DFT results

Within DFT-PBEsol, AuCo in P4/nmm (remark: without LO-TO splitting) is found to have a highest-frequency Γ mode without LO–TO splitting of 248 1/cm. Si-III (+3% uniaxial strain along [001], other dimensions held) was studied in GFN1-xTB (tight binding) (remark: without LO-TO splitting), where its highest-frequency Γ mode without LO–TO splitting equals 364 1/cm. In the lab, unstrained Si (Fd-3m) shows a highest zone-centre phonon of 520 cm⁻¹ (Raman scattering). Within DFT-PBEsol, MgZnSe2 in R3m (at 6 GPa) (remark: without LO-TO splitting) is found to have a highest-frequency Γ mode without LO–TO splitting of 338 1/cm. Within HSE06+D3, H2As2ZrO6 in P-3m1 (remark: without LO-TO splitting) is found to have a highest-frequency Γ mode without LO–TO splitting of 2345 1/cm. SnHgCu2S4 in I-42m (+1.5% biaxial strain in the (001) plane, other dimensions held) was studied in DFT-PBEsol (remark: without LO-TO splitting), where its highest-frequency Γ mode without LO–TO splitting equals 323 1/cm. Within DFT-HSE06, Ir3CoSb4Se4 in R3 (remark: without LO-TO splitting) is found to have a highest-frequency Γ mode without LO–TO splitting of 271 1/cm. TiPH in F-43m was studied in DFT-PBEsol (remark: without LO-TO splitting), where its highest-frequency Γ mode without LO–TO splitting equals 409 1/cm. Within DFT-PBEsol, CuPt4Ta3 in Pmmm (remark: without LO-TO splitting) is found to have a highest-frequency Γ mode without LO–TO splitting of 188 1/cm. Within MACE-MPA-0 (machine-learned potential), RbCd4P2As in R-3m (remark: without LO-TO splitting) is found to have a highest-frequency Γ mode without LO–TO splitting of 241 1/cm. Co2RuGeSi2 in P4mm was studied in DFT-HSE06 (remark: without LO-TO splitting), where its highest-frequency Γ mode without LO–TO splitting equals 440 1/cm. NbTi2C2 in C2/c was studied in PET-OMat-S (machine-learned potential) (remark: without LO-TO splitting), where its highest-frequency Γ mode without LO–TO splitting equals 648 1/cm. CuSeO3 in P-1 (on the lattice of AgSeO3) was studied in r2SCAN+D3(BJ) (remark: doubtful: it relaxed to a cell whose proportions differ from the given one's by over 8%; without LO-TO splitting), where its highest-frequency Γ mode without LO–TO splitting equals 777 1/cm. AlMo2 in I4/mcm was studied in DFT-HSE06 (remark: without LO-TO splitting), where its highest-frequency Γ mode without LO–TO splitting equals 525 1/cm. BaPt2Zn2 in I4/mmm was studied in DFT-r2SCAN (remark: without LO-TO splitting), where its highest-frequency Γ mode without LO–TO splitting equals 169 1/cm. RaMg2TeS2 in Immm (on the lattice of RaMg2SeS2) was studied in DFT-r2SCAN (remark: without LO-TO splitting), where its highest-frequency Γ mode without LO–TO splitting equals 350 1/cm. Within DFT-PBEsol, HgNa4Sb2 in R-3m (remark: without LO-TO splitting) is found to have a highest-frequency Γ mode without LO–TO splitting of 189 1/cm.